Computed values

Co2AlSi (P4/mmm)
functional: DFT (r2SCAN)
mean ε2 over 800–2500 nm (interband only, no Drude term): 7.0

Co2RuIr2 (P-3m1)
functional: DFT (r2SCAN)
mean Bader atomic volume of cobalt: 11.0 Å3
mean Bader atomic volume of ruthenium: 12.7 Å3
mean Bader atomic volume of iridium: 15.0 Å3